Computed values

crystal, case, theory, remark, result
gas-phase reaction AsF3 + NH3 → AsF2(NH2) + HF, -, transition-state theory on PBE0-D3(BJ), not checked against measurements; the barrier from the reactants' complex may be much higher, log10 of the pseudo-first-order rate constant in s⁻¹ at 100 Pa of co-reactant and 200 °C -2.3; log10 of the pseudo-first-order rate constant in s⁻¹ at 100 Pa of co-reactant and 300 °C -1.4; log10 of the pseudo-first-order rate constant in s⁻¹ at 100 Pa of co-reactant and 400 °C -0.7
the gas-phase reaction Al(OiPr)3 + NH3 → Al(NH2)(OiPr)2 + iPrOH, -, transition-state theory on CCSD(T)//PBE0-D3(BJ), not checked against measurements; the saddle lies below the separated products; the reactants first form a complex; the barrier from the reactants' complex may be much higher, log10 of the pseudo-first-order rate constant in s⁻¹ at 100 Pa of co-reactant and 200 °C 4.8; log10 of the pseudo-first-order rate constant in s⁻¹ at 100 Pa of co-reactant and 300 °C 4.9; log10 of the pseudo-first-order rate constant in s⁻¹ at 100 Pa of co-reactant and 400 °C 4.6
gas-phase reaction AlEt2Cl + H2O → AlEtCl(OH) + C2H6, -, transition-state theory on PBE0-D3(BJ), not checked against measurements; the reactants first form a complex; the barrier from the reactants' complex may be much higher, log10 of the pseudo-first-order rate constant in s⁻¹ at 100 Pa of co-reactant and 200 °C 4.5; log10 of the pseudo-first-order rate constant in s⁻¹ at 100 Pa of co-reactant and 300 °C 4.1; log10 of the pseudo-first-order rate constant in s⁻¹ at 100 Pa of co-reactant and 400 °C 3.9
gas-phase reaction HfCp2Me2 + HF → HfCp2MeF + CH4, -, transition-state theory on CCSD(T)//PBE0-D3(BJ), not checked against measurements; the reactants first form a complex; the barrier from the reactants' complex may be much higher, log10 of the pseudo-first-order rate constant in s⁻¹ at 100 Pa of co-reactant and 200 °C 1.5; log10 of the pseudo-first-order rate constant in s⁻¹ at 100 Pa of co-reactant and 300 °C 1.6; log10 of the pseudo-first-order rate constant in s⁻¹ at 100 Pa of co-reactant and 400 °C 1.7
gas-phase reaction Ge(OiPr)4 + H2S → Ge(OiPr)3(SH) + iPrOH, -, transition-state theory on PBE0-D3(BJ), not checked against measurements; the barrier from the reactants' complex may be much higher, log10 of the pseudo-first-order rate constant in s⁻¹ at 100 Pa of co-reactant and 200 °C -4.5; log10 of the pseudo-first-order rate constant in s⁻¹ at 100 Pa of co-reactant and 300 °C -3.4; log10 of the pseudo-first-order rate constant in s⁻¹ at 100 Pa of co-reactant and 400 °C -2.6
gas-phase reaction Y(EtCp)3 + HF → Y(EtCp)2F + EtCpH, -, transition-state theory on PBE0-D3(BJ), not checked against measurements; the reactants first form a complex; the barrier from the reactants' complex may be much higher, log10 of the pseudo-first-order rate constant in s⁻¹ at 100 Pa of co-reactant and 200 °C 6.0; log10 of the pseudo-first-order rate constant in s⁻¹ at 100 Pa of co-reactant and 300 °C 5.3; log10 of the pseudo-first-order rate constant in s⁻¹ at 100 Pa of co-reactant and 400 °C 4.9
gas-phase reaction MoEt6 + NH3 → MoEt5(NH2) + C2H6, -, transition-state theory on ωB97M(2)//PBE0-D3(BJ), not checked against measurements; the barrier from the reactants' complex may be much higher, log10 of the pseudo-first-order rate constant in s⁻¹ at 100 Pa of co-reactant and 200 °C -8.6; log10 of the pseudo-first-order rate constant in s⁻¹ at 100 Pa of co-reactant and 300 °C -6.6; log10 of the pseudo-first-order rate constant in s⁻¹ at 100 Pa of co-reactant and 400 °C -5.2
gas-phase reaction SiH3Me + HF → SiH2MeF + H2, -, transition-state theory on ωB97M(2)//PBE0-D3(BJ), not checked against measurements; the barrier from the reactants' complex may be much higher, log10 of the pseudo-first-order rate constant in s⁻¹ at 100 Pa of co-reactant and 200 °C -10.4; log10 of the pseudo-first-order rate constant in s⁻¹ at 100 Pa of co-reactant and 300 °C -7.9; log10 of the pseudo-first-order rate constant in s⁻¹ at 100 Pa of co-reactant and 400 °C -6.2
the gas-phase reaction ScCl3 + H2O → ScCl2(OH) + HCl, -, transition-state theory on r²SCAN-D4//ωB97M-V, not checked against measurements; the saddle lies below the separated products; the reactants first form a complex; a lower saddle may have been missed; the barrier from the reactants' complex may be much higher, log10 of the pseudo-first-order rate constant in s⁻¹ at 100 Pa of co-reactant and 200 °C 4.5; log10 of the pseudo-first-order rate constant in s⁻¹ at 100 Pa of co-reactant and 300 °C 5.0; log10 of the pseudo-first-order rate constant in s⁻¹ at 100 Pa of co-reactant and 400 °C 5.4
gas-phase reaction Sn(tBu)(NMe2)3 + H2O → Sn(tBu)(NMe2)2(OH) + HNMe2, -, transition-state theory on CCSD(T)//PBE0-D3(BJ), not checked against measurements; the reactants first form a complex; the barrier from the reactants' complex may be much higher, log10 of the pseudo-first-order rate constant in s⁻¹ at 100 Pa of co-reactant and 200 °C 1.6; log10 of the pseudo-first-order rate constant in s⁻¹ at 100 Pa of co-reactant and 300 °C 1.7; log10 of the pseudo-first-order rate constant in s⁻¹ at 100 Pa of co-reactant and 400 °C 1.8
gas-phase reaction Nb(NtBu)(NEt2)3 + NH3 → Nb(NtBu)(NH2)(NEt2)2 + HNEt2, -, transition-state theory on ωB97M(2)//PBE0-D3(BJ), not checked against measurements; the barrier from the reactants' complex may be much higher, log10 of the pseudo-first-order rate constant in s⁻¹ at 100 Pa of co-reactant and 200 °C -2.6; log10 of the pseudo-first-order rate constant in s⁻¹ at 100 Pa of co-reactant and 300 °C -1.9; log10 of the pseudo-first-order rate constant in s⁻¹ at 100 Pa of co-reactant and 400 °C -1.3
gas-phase reaction AlMe2(OiPr) + HF → AlMe2F + iPrOH, -, transition-state theory on PBE0-D3(BJ), not checked against measurements; the reactants first form a complex; the barrier from the reactants' complex may be much higher, log10 of the pseudo-first-order rate constant in s⁻¹ at 100 Pa of co-reactant and 300 °C 6.3; log10 of the pseudo-first-order rate constant in s⁻¹ at 100 Pa of co-reactant and 400 °C 5.8
gas-phase reaction AuMe3(PMe3) + HF → AuMe2F(PMe3) + CH4, -, transition-state theory on CCSD(T)//PBE0-D3(BJ), not checked against measurements; the barrier from the reactants' complex may be much higher, log10 of the pseudo-first-order rate constant in s⁻¹ at 100 Pa of co-reactant and 200 °C -5.4; log10 of the pseudo-first-order rate constant in s⁻¹ at 100 Pa of co-reactant and 300 °C -4.0; log10 of the pseudo-first-order rate constant in s⁻¹ at 100 Pa of co-reactant and 400 °C -3.0
gas-phase reaction Se(NEtMe)2 + H2O → Se(NEtMe)(OH) + HNEtMe, -, transition-state theory on r²SCAN-D4//PBE0-D3(BJ), not checked against measurements; the barrier from the reactants' complex may be much higher, log10 of the pseudo-first-order rate constant in s⁻¹ at 100 Pa of co-reactant and 200 °C -8.2; log10 of the pseudo-first-order rate constant in s⁻¹ at 100 Pa of co-reactant and 300 °C -6.4; log10 of the pseudo-first-order rate constant in s⁻¹ at 100 Pa of co-reactant and 400 °C -5.1
gas-phase reaction Mo(OtBu)6 + H2O → Mo(OH)(OtBu)5 + tBuOH, -, transition-state theory on r²SCAN-D4//PBE0-D3(BJ), not checked against measurements; the barrier from the reactants' complex may be much higher, log10 of the pseudo-first-order rate constant in s⁻¹ at 100 Pa of co-reactant and 200 °C -15.7; log10 of the pseudo-first-order rate constant in s⁻¹ at 100 Pa of co-reactant and 300 °C -12.7; log10 of the pseudo-first-order rate constant in s⁻¹ at 100 Pa of co-reactant and 400 °C -10.6
gas-phase reaction Ta(NtBu)(NEtMe)3 + SiH4 → Ta(NtBu)H(NEtMe)2 + SiH3(NEtMe), -, transition-state theory on PBE0-D3(BJ), not checked against measurements; the saddle lies below the separated products, log10 of the pseudo-first-order rate constant in s⁻¹ at 100 Pa of co-reactant and 200 °C -2.9; log10 of the pseudo-first-order rate constant in s⁻¹ at 100 Pa of co-reactant and 300 °C -2.1; log10 of the pseudo-first-order rate constant in s⁻¹ at 100 Pa of co-reactant and 400 °C -1.6
gas-phase reaction ZrCl4 + HF → ZrFCl3 + HCl, -, transition-state theory on ωB97M-V//PBE0-D3(BJ), not checked against measurements; the reactants first form a complex; the barrier from the reactants' complex may be much higher, log10 of the pseudo-first-order rate constant in s⁻¹ at 100 Pa of co-reactant and 200 °C 3.5; log10 of the pseudo-first-order rate constant in s⁻¹ at 100 Pa of co-reactant and 300 °C 3.5; log10 of the pseudo-first-order rate constant in s⁻¹ at 100 Pa of co-reactant and 400 °C 3.5
gas-phase reaction Mo(acac)3 + NH3 → Mo(NH2)(acac)2 + Hacac, acac: acetylacetonato, transition-state theory on PBE0-D3(BJ), not checked against measurements; the saddle lies below the separated products; the barrier from the reactants' complex may be much higher, log10 of the pseudo-first-order rate constant in s⁻¹ at 100 Pa of co-reactant and 200 °C -10.9; log10 of the pseudo-first-order rate constant in s⁻¹ at 100 Pa of co-reactant and 300 °C -8.5; log10 of the pseudo-first-order rate constant in s⁻¹ at 100 Pa of co-reactant and 400 °C -6.7
gas-phase reaction TiCp2Me2 + H2 → TiCpHMe2 + CpH, -, transition-state theory on ωB97M(2)//PBE0-D3(BJ), not checked against measurements, log10 of the pseudo-first-order rate constant in s⁻¹ at 100 Pa of co-reactant and 200 °C -20.8; log10 of the pseudo-first-order rate constant in s⁻¹ at 100 Pa of co-reactant and 300 °C -16.3; log10 of the pseudo-first-order rate constant in s⁻¹ at 100 Pa of co-reactant and 400 °C -13.1
gas-phase reaction ZnMe2 + NH3 → ZnMe(NH2) + CH4, -, transition-state theory on ωB97M-V//PBE0-D3(BJ), not checked against measurements; the barrier from the reactants' complex may be much higher, log10 of the pseudo-first-order rate constant in s⁻¹ at 100 Pa of co-reactant and 200 °C -9.2; log10 of the pseudo-first-order rate constant in s⁻¹ at 100 Pa of co-reactant and 300 °C -6.9; log10 of the pseudo-first-order rate constant in s⁻¹ at 100 Pa of co-reactant and 400 °C -5.3
the gas-phase reaction Sn(OtBu)4 + H2S → Sn(OtBu)3(SH) + tBuOH, -, transition-state theory on ωB97M(2)//PBE0-D3(BJ), not checked against measurements; the barrier from the reactants' complex may be much higher, log10 of the pseudo-first-order rate constant in s⁻¹ at 100 Pa of co-reactant and 200 °C -1.9; log10 of the pseudo-first-order rate constant in s⁻¹ at 100 Pa of co-reactant and 300 °C -1.2; log10 of the pseudo-first-order rate constant in s⁻¹ at 100 Pa of co-reactant and 400 °C -0.6
gas-phase reaction Sb(OMe)3 + H2O → Sb(OH)(OMe)2 + MeOH, -, transition-state theory on PBE0-D3(BJ), not checked against measurements; the barrier from the reactants' complex may be much higher, log10 of the pseudo-first-order rate constant in s⁻¹ at 100 Pa of co-reactant and 200 °C -1.7; log10 of the pseudo-first-order rate constant in s⁻¹ at 100 Pa of co-reactant and 300 °C -1.1; log10 of the pseudo-first-order rate constant in s⁻¹ at 100 Pa of co-reactant and 400 °C -0.6
the gas-phase reaction Ag(Me-amd) + H2O → Ag(OH) + HMe-amd, "Me-amd: N,N'-dimethylacetamidinato", transition-state theory on CCSD(T)//PBE0-D3(BJ), not checked against measurements; the saddle lies below the separated products; the reactants first form a complex; the barrier from the reactants' complex may be much higher, log10 of the pseudo-first-order rate constant in s⁻¹ at 100 Pa of co-reactant and 200 °C 1.3; log10 of the pseudo-first-order rate constant in s⁻¹ at 100 Pa of co-reactant and 300 °C 2.4; log10 of the pseudo-first-order rate constant in s⁻¹ at 100 Pa of co-reactant and 400 °C 3.2
gas-phase reaction Sc(MeCp)3 + NH3 → Sc(MeCp)2(NH2) + MeCpH, -, transition-state theory on ωB97M(2)//PBE0-D3(BJ), not checked against measurements; the barrier from the reactants' complex may be much higher, log10 of the pseudo-first-order rate constant in s⁻¹ at 100 Pa of co-reactant and 200 °C -0.9; log10 of the pseudo-first-order rate constant in s⁻¹ at 100 Pa of co-reactant and 300 °C -0.3; log10 of the pseudo-first-order rate constant in s⁻¹ at 100 Pa of co-reactant and 400 °C 0.2